optB88-vdW//r²SCAN+rVV10 gives HfCl4 adsorbed on a full inhibitor layer of 1-octanethiol (bound by OctSH → C8H17S* + ½ H2; 6.1 per nm²) on clean tungsten (110) surface (1.48 nm² supercell) (remark: not checked against measurements) a non-dissociative adsorption energy (negative if bound) of -0.41 eV. r²SCAN+rVV10 gives H2 adsorbed on a full inhibitor layer of benzenethiol (bound by PhSH → C6H5S* + ½ H2; 2.8 per nm²) on clean TiN (100) facet (1.78 nm² supercell) (remark: this method missed its lab check on layers' densities and losses) a non-dissociative adsorption energy (negative if bound) of -0.19 eV. rev-vdW-DF2//r²SCAN+rVV10 predicts that tetrakis(dimethylamido)hafnium adsorbed on a full inhibitor layer of p-toluidine (bound by toluidine → C7H8N* + ½ H2; 1.9 per nm²) on clean ruthenium (0001) surface (1.57 nm² supercell) (remark: not checked against measurements) has a non-dissociative adsorption energy (negative if bound) of -0.72 eV. ωB97M-V//r²SCAN+rVV10 gives MoO2Cl2 adsorbed on a full inhibitor layer of aniline (bound by aniline + NH2* → C6H6N* + NH3; 3.8 per nm²), less one molecule per cell, on amine-functionalized monoclinic HfO2(001) bearing 3.8 bridging NH2 and 3.8 bridging OH groups per square nanometer (1.06 nm² supercell) (remark: not checked against measurements; the slab has a lower form) a non-dissociative adsorption energy (negative if bound) of -1.74 eV. optB88-vdW//r²SCAN+rVV10 predicts that bis(ethylcyclopentadienyl)ruthenium adsorbed on a full inhibitor layer of (dimethylamino)dimethyl(octyl)silane (bound by SiMe2(nOct)(NMe2) → SiC12H28N* + ½ H2; 1.3 per nm²), less one molecule per cell, on bare Cu(111) (1.48 nm² cell) (remark: not checked against measurements) has a non-dissociative adsorption energy (negative if bound) of -1.57 eV. optB88-vdW//r²SCAN+rVV10 predicts that bis(ethylcyclopentadienyl)ruthenium adsorbed on a full inhibitor layer of phenylphosphonic acid (bound by PhPO3H2 + OH* → PC6H6O3* + H2O; 3.4 per nm²) on amorphous SiO2 with 4.1 OH per nm² (1.45 nm² cell) (remark: not checked against measurements; one patch of a glass that a learned potential made; the slab has a lower form) has a non-dissociative adsorption energy (negative if bound) of -0.88 eV.